Within rev-vdW-DF2, the reaction CH3C* → CH3* + C* on Ru(0001) (remark: a stray imaginary mode, so a lower structure may lie near) is found to have a C-C distance in the transition state (breaking bond) of 2.08 Å, a magnitude of the transition state's imaginary frequency (rigid slab) of 429 cm-1, a net Bader charge on the adsorbate in the transition state of -0.59 e and a zero-point correction to the forward barrier of -0.07 eV.